{"formula": "BiSrO3", "case": "thin film exposing the (11-20) face, about 12 Å thick (on the ordered crystal's own axes)", "xc": "r2SCAN", "calculated band gap [eV]": 1.39}
{"formula": "Pt2Te2Se5S3", "sg": "P1", "xc": "HSE06+D3(BJ)", "remark": "doubtful", "calculated band gap [eV]": 0.27}
{"formula": "RuTa2 (110)", "sg": "P4/mmm", "case": "4.5 Å film", "xc": "LDA", "calculated band gap [eV]": 0.00}
{"formula": "Hf2Se3 (010)", "sg": "P2_1/m", "case": "11.0 Å film", "xc": "HSE06", "calculated band gap [eV]": 0.26}
{"formula": "SnTiHf2S8", "sg": "C2/m", "xc": "r2SCAN", "calculated band gap [eV]": 0.70}
{"formula": "AlSc3Ga2N4P2", "sg": "Cm", "xc": "v2-sregTM", "calculated band gap [eV]": 0.95}
{"formula": "SnGe4Si (010)", "sg": "Cm", "case": "4.1 Å film, hydrogen-capped", "xc": "PBEsol", "calculated band gap [eV]": 1.79}
{"formula": "Ga4SiO8 (110)", "sg": "C2/m", "case": "8.5 Å film", "xc": "HSEsol", "calculated band gap [eV]": 3.87}
{"formula": "SnTi3 (100)", "sg": "I4/mmm", "case": "8.0 Å film", "xc": "r2SCAN+D3(BJ)", "calculated band gap [eV]": 0.00}
{"formula": "TlPbCsBr6", "sg": "P312", "xc": "PBEsol+D3(BJ)", "calculated band gap [eV]": 1.46}
{"formula": "IrMoTaTi", "case": "thin film exposing the (110) face, about 9 Å thick, with Ni for the outermost Ir", "xc": "HSE06", "calculated band gap [eV]": 0.00}
{"formula": "La2AgAs2S", "sg": "C2/m", "xc": "r2SCAN0", "calculated band gap [eV]": 1.67}
{"formula": "W2IrRh", "case": "(110) film, about 8 Å thick", "xc": "HSEsol", "calculated band gap [eV]": 0.00}
{"formula": "AuNa5Cl4", "sg": "C2/m", "xc": "HSE06", "calculated band gap [eV]": 3.25}
{"formula": "Ga8Te3Se5", "sg": "Cm", "case": "2D sheet, 1 layer", "xc": "HSE06+D3", "calculated band gap [eV]": 2.33}
{"formula": "RuPtP", "sg": "F-43m", "case": "(110) surface, 11.8 Å film", "xc": "rMGGAC", "calculated band gap [eV]": 0.00}